| Compound | Symmetry | Case | Theory | Remark | Result |
|---|---|---|---|---|---|
| tetragonal GdPd2O4 | I4_1/a, #88 | - | hybrid DFT (HSE06) | - | maximum local spin moment 6.942 μ_B |
| LiAgMn2Zr2S8 | Imm2 | - | DFT (PBEsol) | not the ground state | theoretical energy band gap 0.00 eV |
| hexagonal TaCoAl | P-62m, #189 | - | DFT (r2SCAN) | - | density of electronic states g(E) within roughly 0.4 eV on either side of the Fermi level 0.565 states/eV per atom |
| LiSc2TaO6 | R3 | neutral Sc vacancy (site 2 of 2), 70-atom cell | optB86b-vdW | - | theoretical largest eigenvalue gap in the neighborhood of the Fermi level 3.600 eV; theoretical HOMO-LUMO gap 0.324 eV |